Simulation summary

At the PET-OMAD-S (machine-learned potential) level, ordered In0.5Ga0.5Bi in I-42d, tetragonal (+2.4% biaxial strain in the (001) plane) shows a cell volume per atom of 35.2 Å³/atom.
At the SevenNet-0 (machine-learned potential) level, Mn3Fe3PdNi in Cmcm, orthorhombic (at 4.5 GPa) shows a cell volume per atom of 12.2 Å³/atom.
At the HSE06 level, ordered EuMg0.5Zn0.5Al3 in C222, orthorhombic shows a cell volume per atom of 22.0 Å³/atom.
At the MACE-MPA-0 (machine-learned potential) level, Ba3Sc2O7 in I4/mmm shows a cell volume per atom of 16.1 Å³/atom.
At the MS-B86bl level, SrAuO2 in C2/m, monoclinic (-0.5% uniaxial strain along [010]) shows a cell volume per atom of 16.4 Å³/atom.
According to PET-OMat-S (machine-learned potential), Co4Ag3In3Sn2 in R3m, rhombohedral (remark: not the ground state) has a cell volume per atom of 19.2 Å³/atom.
At the PBEsol level, MnFe2Pt in I-4m2, tetragonal (remark: not the ground state) shows a cell volume per atom of 11.6 Å³/atom.
At the PBEsol level, AgCuHgGeS4 in Ama2, orthorhombic shows a cell volume per atom of 21.2 Å³/atom.